Simulation summary

monoclinic HfO2 (P21/c), C dopant on an O site adjacent to a Ca dopant on a Hf site, charge 0, spin 1, on the O site with 3 Hf at a mean 2.08 Å, about C1 symmetry, nucleus: O with 4 Hf at 2.10 to 2.28 Å, 2.57 Å from the atom with the most spin; hybrid DFT (HSE06); p-projected spin magnetization within the atom's PAW sphere: 0.026 electrons
monoclinic ZrO2 (P21/c), Al on Zr's site next to La on Zr's site, charge -1, spin 1/2, about C1 symmetry, nucleus: O with 1 Al at 1.88 Å, 1 O at 2.12 Å, 1 Zr at 2.15 Å and 1 La at 2.50 Å, with the most spin; hybrid DFT (HSE06) (remark: this charge is never the stable one); p-projected spin magnetization within the atom's PAW sphere: 0.427 electrons
w-AlN, Mg dopant on an Al site adjacent to a Zn dopant on an Al site, charge +1, spin 3/2, about C1 symmetry, nucleus: N with 3 Al at 1.91 Å and 1 Mg at 2.25 Å, with the most spin; hybrid DFT (HSE06) (remark: the ground state is unsure); p-projected spin magnetization within the atom's PAW sphere: 0.433 electrons
beta-Ga2O3, Cd dopant on a Ga site, charge +1, spin 1, on the Ga site with 6 O at a mean 2.00 Å, about Cs symmetry, nucleus: O with 3 Ga at 1.88 to 2.04 Å and 1 Cd at 2.20 Å, 2.78 Å from the atom with the most spin, mean of 2 alike; hybrid DFT (HSE06); p-projected spin magnetization within the atom's PAW sphere: 0.095 electrons